DFT results

LiScAuAl (F-43m, no. 216) | MACE-MPA-0 (machine-learned potential) | formation energy per atom: -0.60 eV/atom
AlB2P3 (P3m1, no. 156) | SevenNet-0 (machine-learned potential) | formation energy per atom: -0.26 eV/atom
Mn5Al (P4/mmm, no. 123) | DFT-LDA (remark: doubtful: it includes the strain energy of another functional's geometry) | formation energy per atom: 0.26 eV/atom
ordered Ti0.5Zr1.5NbN3 (P-6m2, no. 187) | r2SCAN+SOC | formation energy per atom: -1.65 eV/atom
Ti4PtAg (Cmmm, no. 65) | HSE06 hybrid DFT (remark: doubtful: it relaxed to a cell whose proportions differ from the given one's by over 8%) | formation energy per atom: -0.38 eV/atom
BaCa2Pb3S6 (C2/m, no. 12) | DFT-LDA (remark: doubtful: it includes the strain energy of another functional's geometry) | formation energy per atom: -1.41 eV/atom
In3Ga4P4As3 (R3m, no. 160) | r2SCAN meta-GGA | formation energy per atom: -0.39 eV/atom
Lu4C2SbAs (P-6m2, no. 187) | HSE06 hybrid DFT (remark: doubtful: it includes the strain energy of another functional's geometry) | formation energy per atom: -0.85 eV/atom
TaMoAsP (Imm2, no. 44) | r2SCAN meta-GGA | formation energy per atom: -0.64 eV/atom
Cd6Se3STe2 (C2) | r2SCAN meta-GGA | formation energy per atom: -0.69 eV/atom
CsTlTe (P3m1) | DFT (PBEsol) | formation energy per atom: -0.63 eV/atom
BeSiBi2 (I-42d) | PET-OMAD-S (machine-learned potential) | formation energy per atom: 0.32 eV/atom